DFT results

1. Ba$_{2}$SbO$_{6}$ (space group Fm$\bar{3}$m): TM V/N 15.8 Å³/atom
2. GaAsS3Se (space group P1): GGA-PBEsol ε(0) 11.3
3. NaZr2PTe2 (space group R-3m): r²SCAN D$_{calc}$ 5.588 g cm⁻³, mean nearest-neighbour distance 2.834 Å, a 3.946 Å, lattice constant c 32.51 Å, mean distance between the phosphorus site and the 6 closest atoms 2.639 Å
4. HCoO2 (space group Cmc21): r2SCAN+rVV10 formation enthalpy -1.27 eV/atom
5. Mo$_{4}$GeC$_{2}$Sb (space group P$\bar{6}$m2): OFR2 formation enthalpy -0.05 eV/atom
6. Hg$_{2}$GeTe$_{4}$ (space group I$\bar{4}$), [001], [100] shear strain component = +3.38%: r²SCAN E$_{strained}$ − E$_{unstrained}$ 2.132 meV/atom, shear stress τ 0.603 GPa
7. InCuSb$_{2}$ (space group Cmmm): HSE (remark: doubtful) ⟨v$_{F}$⟩ 9.377 10⁵ m/s
8. ZnCdP4 (space group Pc), +3% shear strain between [010] and [001]: r²SCAN ε(0) 10.4
9. YNiSb (space group F$\bar{4}$3m), biaxially strained by -3.6% in the (001) plane, cell otherwise fixed: PET-MAD-S 1.6+D3(BJ) (machine-learned potential) E$_{strained}$ − E$_{unstrained}$ 45.62 meV/atom, average of the two in-plane principal stresses (tension taken as positive) -10.80 GPa
10. Ta$_{8}$SiC$_{3}$ (space group P$\bar{3}$m1): GGA-PBEsol electronic density of states near the Fermi level (within about 0.4 eV) 0.398 states/eV per atom, Voigt–Reuss–Hill shear modulus 103.9 GPa, Hill-averaged Young's modulus 271.8 GPa, second-order elastic constant C$_{11}$ 388.9 GPa, second-order elastic constant C$_{12}$ 157.9 GPa, second-order elastic constant C$_{13}$ 146.9 GPa
11. Sc$_{4}$Sb$_{3}$S (space group Cmmm): MACE-MPA-0 (machine-learned potential) lowest Γ-point phonon frequency excluding acoustic modes (imaginary reported as negative) 66.32 cm-1
12. Cu$_{3}$In$_{2}$GaTe$_{6}$ (space group Cm): LDA calculated bandgap energy 0.00 eV